DFT results

Formula, Space group, System, Method, Remark, Result
B4 ZnO, -, "N-on-O substitution (N_O), charge +2, spin 1/2, about Cs symmetry, nucleus: Zn with 3 O at 1.95 to 1.96 Å and 1 N at 2.13 Å, 2.13 Å from the atom with the most spin, mean of 2 alike", DD-PBE0 on HSE06 geometries, this charge is never the stable one, quadrupole coupling eQVzz/h of ⁶⁷Zn 21.6 MHz; net spin on the atom (in its Voronoi cell) 0.037 electrons
amorphous In-Ga-Zn-O (In:Ga:Zn = 5:1:3), -, "O atom (bonded to 2 In and 1 Zn; to 2 In and 2 Zn without the defect; 3.71 Å from the defect) at interstitial H (charge -1; as a hydroxyl; nearest metals In at 2.5 Å, In at 2.6 Å, In at 2.6 Å, In at 2.7 Å and Zn at 3.4 Å)", r²SCAN, "such values missed their lab check; a learned potential made the glass; it may ionize in a larger cell; metals trap two of the electrons, and in HSE06 such forms are almost never as stable as charge +1; includes a lasting rearrangement of the glass", quadrupole coupling C_Q of ¹⁷O 3.64 MHz; field-gradient asymmetry η 0.62
TiO(C6H4O2)(OH)2²⁻ (aq), -, "square pyramidal, singlet, ligand bound by 2 phenolic O; ligand, in any protonation state: catecholate", ωB97M-V/SMD//B3LYP-D4 with 12 explicit outer waters, -, total intrinsic atomic orbital charge on the outer waters -0.51 e
"O-vacancy defect with NH added, near the a-HfO2/a-In2O3 heterointerface", -, 5.4 Å into the amorphous HfO2 from interface 1, HSE, one site in one model; the passivant doesn't stay bonded at the defect, net spin moment (charge state +2) 0.00 μB
adlayer of tmeda on Al/Co-terminated CoAl(110), -, "0.91 nm² cell, tmeda: tetramethylethylenediamine", optB88-vdW//rev-vdW-DF2, not checked against measurements, mean adsorption energy per adsorbate (negative if bound) (1.1 per nm²) -1.39 eV; mean adsorption energy per adsorbate (negative if bound) (2.2 per nm²) -1.16 eV
zincblende Ge0.5Si0.5, -, "Zn at an interstitial site (Zn_i), ordered model, neutral", r²SCAN + T-matrix and Boltzmann transport, "this method missed its lab check; the real, disordered material conducts heat much less well", lattice thermal conductivity at 300 K (1e17 defects/cm³) 127 W/(m K); lattice thermal conductivity at 300 K (1e18 defects/cm³) 122 W/(m K); lattice thermal conductivity at 300 K (1e19 defects/cm³) 95.0 W/(m K); lattice thermal conductivity at 300 K (1e20 defects/cm³) 48.4 W/(m K); lattice thermal conductivity at 300 K (1e21 defects/cm³) 18.6 W/(m K)
alpha-Al2O3, -, "Hf-on-Al substitution (Hf_Al), net spin 0 μB at charge -1 and 1 μB at charge -2", HSE06 + one-dimensional multiphonon theory, "depends on where the coupling is taken; such values missed their lab check badly, and real capture can be far faster", direct multiphonon capture cross-section at 300 K (electron capture at charge -1) 2.2e-22 cm²; direct multiphonon capture cross-section at 450 K (electron capture at charge -1) 3.4e-21 cm²; direct multiphonon capture coefficient at 300 K (electron capture at charge -1) 4.1e-15 cm³/s; activation energy of the capture cross-section near 300 K (electron capture at charge -1) 0.19 eV
H-terminated 4H-SiC(0001) (one H per surface Si atom), -, "reaction Si-H* + aniline → Si-NHPh* + H2, 0.98 nm² cell, gas at 10 Pa", transition-state theory on rev-vdW-DF2//r²SCAN+rVV10, this method missed its lab check on sticking probabilities; on the hexagonally stacked one of this polytype's two terraces, "log10 of the net rate per site in s⁻¹, ignoring competing reactions (150 °C) -19.6; log10 of the net rate per site in s⁻¹, ignoring competing reactions (250 °C) -16.1; log10 of the net rate per site in s⁻¹, ignoring competing reactions (350 °C) -13.6; log10 of the net rate per site in s⁻¹, ignoring competing reactions (450 °C) -11.8"
Ni(tmeda)(CH3)Cl adsorbed on Ni(111), -, tmeda: tetramethylethylenediamine, RPBE//rev-vdW-DF2, the same calculation in rev-vdW-DF2 missed its lab check, "formation energy (against Ni(s), CH4(g), NH3(g), HCl(g) and H2(g)) 8.36 eV"
Cu4Lu3Si4, "Immm, orthorhombic", "r2SCAN structure, axes a < b < c", r²SCAN + Boltzmann transport with a constant mean free path, this method missed its lab check; a component's sign depends on the scattering that is assumed; so anisotropic that a polycrystal's value can lie far from the mean, ordinary weak-field Hall coefficient at 295 K (negative if electron-like) (field along a) 6.36 ×10⁻¹⁰ m³/C; ordinary weak-field Hall coefficient at 295 K (negative if electron-like) (field along b) 3.28 ×10⁻¹⁰ m³/C; ordinary weak-field Hall coefficient at 295 K (negative if electron-like) (field along c) 11.9 ×10⁻¹⁰ m³/C; ordinary weak-field Hall coefficient at 295 K (negative if electron-like) (averaged over directions) 7.17 ×10⁻¹⁰ m³/C
O⁻ production by DEA to gas-phase SiOF2 with SiF2 as the neutral fragment, -, -, PBE0-D3(BJ)//ωB97X-D3(BJ), not checked against measurements, thermochemical threshold energy at 0 K 3.75 eV
the aqueous cleavage of the Si-C bond of Si(OH)F2-CH3 (a cluster model of a low-k organosilicate) by HF, -, "3 further explicit waters, etchant at 1 mol/L, associative path", r²SCAN-D4/SMD//B3LYP-D4, this method missed its lab check; the change with temperature is unreliable, "log10 of the Eyring rate per bond in s⁻¹ (80 °C, 1 mol/L of etchant) -7.9"
gaseous AlCl(OtBu), -, name: (tert-butoxo)chloroaluminium, binary-encounter-Bethe (BEB) theory on Hartree-Fock orbitals with an ωB97M-V threshold, not checked against measurements, "electron-impact ionization rate coefficient (Maxwellian electrons, kT = 2 eV) 4.5e-16 m³/s; electron-impact ionization rate coefficient (Maxwellian electrons, kT = 3 eV) 3.3e-15 m³/s; electron-impact ionization rate coefficient (Maxwellian electrons, kT = 5 eV) 2.2e-14 m³/s; electron-impact ionization rate coefficient (Maxwellian electrons, kT = 10 eV) 1.2e-13 m³/s"
the reaction HCO* → CH* + O* on Al-terminated RuAl(100), -, -, r²SCAN+rVV10//rev-vdW-DF2, not checked against measurements, reaction energy (each species adsorbed separately) -0.54 eV
isolated Cu⁰–Ta⁰ atom pair, -, "lowest electronic state found, the interaction energy over the bare nuclei's repulsion", scalar-relativistic r²SCAN, not checked against measurements, screening function (0.8 Å apart) 0.0107; screening function (0.9 Å apart) 0.00702
the 180° domain wall on (10-10) in wurtzite Al0.917La0.083N, -, "the zigzag inversion boundary IDB*, one random arrangement of 216 sites", r²SCAN+rVV10, -, lattice constant a (of a single domain) 3.174 Å; lattice constant c (of a single domain) 5.091 Å
free-standing (-111) slab of monoclinic (P21/c) HfO2 with 5 cation layers, -, with 2 × (O replaced by NH) on each face per 44 Å² cell, one-shot HSE06 on r²SCAN+rVV10 orbitals and geometries, not checked against measurements, "surface energy (mean of both faces, relative to the crystal and free NH3 and H2O at 0 K) 1.80 J/m²; energy relative to the bulk monoclinic (P21/c) phase and free NH3 and H2O at 0 K 489.7 meV per cation; energy change from the bare film (per O replaced by NH, taking up NH3 and giving off H2O, negative if favorable) 0.912 eV"
"C6H8 (1,3-cyclohexadiene) adlayer on Ru(0001)", -, "1.59 nm² cell, chd: 1,3-cyclohexadiene", rev-vdW-DF2, not checked against measurements; lies above a mixture of thinner and denser layers in rev-vdW-DF2, mean adsorption energy per adsorbate (negative if bound) (3.1 per nm²) -1.62 eV
gas-phase reaction WOCl4 → WCl4 + O, -, -, r²SCAN-D4//PBE0-D3(BJ), not checked against measurements, bond dissociation enthalpy at 298 K 610.4 kJ/mol
fcc Cu Σ3(111)[1-10] symmetrical tilt grain boundary with Zn solute, -, "substituting for Cu on the boundary plane, one solute atom per 0.66 nm²", r²SCAN, this method missed its lab check, segregation energy from a substitutional site in bulk Cu (negative if bound) 0.00 eV
reactant complex of the gas-phase ligand exchange Si(CH3)3(N(CH3)2) + Zn(C2H5)2 → Si(CH2CH3)(CH3)3 + Zn(N(CH3)2)(C2H5), -, singlet, PW6B95-D3(BJ)//ωB97X-D3(BJ), not checked against measurements, enthalpy at 298 K relative to the separated reactants -35.9 kJ/mol
intermediate in the aqueous cleavage of the Ge-Si bond of Ge(SiH3)(OH)2-SiH3 (a cluster model of SiGe) by water (helped by H3PO4), -, "3 further explicit waters, etchant at 1 mol/L, direct path with no adduct; at this point: with the bond broken and a new group on the center", B3LYP-D4/C-PCM, -, Ge-Si distance (bond to the leaving group) 4.205 Å
[Ru(H2O)6]³⁺(aq) + C3H6NO2⁻(aq) ⇌ [Ru(C3H6NO2)(H2O)4]²⁺(aq) + 2 H2O, -, "ligand, in any protonation state: β-alaninate", ωB97M-V/SMD//B3LYP-D4 with 12 explicit outer waters, this method missed its lab check; the method's mean absolute error on like measurements is 1.8 log units, log10 of the binding constant at 25 °C 15.4; standard Gibbs energy of reaction at 25 °C -87.8 kJ/mol
H2S(ads) on bare β-phase Si3N4(10-10), -, "coverage 0.76 per nm², intact", r²SCAN+rVV10, not checked against measurements, adsorption energy (negative if bound) -1.16 eV